First-principles data

r2SCAN+rVV10 predicts that HfCoGa5 (P4/mmm) has a shear modulus of 64 GPa and a Young's modulus of 164 GPa.
r2SCAN gives GdCuSb2 (P4/nmm) a shear modulus of 31 GPa and a Young's modulus of 82 GPa.
r2SCAN gives HfMoAl (Amm2) a shear modulus of 71 GPa and a Young's modulus of 186 GPa.
r2SCAN+rVV10 predicts that MgHg<sub>2</sub>Te<sub>3</sub> (Cc) has a shear modulus of 13 GPa and a Young's modulus of 35 GPa.